Computed values

## baddeleyite-type HfO2, Cu incorporated on the Hf sublattice (Cu_Hf), charge -2, 1 unpaired electron, Cu relaxed off the site
HSE06 hybrid DFT results
on-site force constant of Cu (softest direction): 4.4 eV/Å²
on-site force constant of Cu (intermediate direction): 14.5 eV/Å²
on-site force constant of Cu (stiffest direction): 19.4 eV/Å²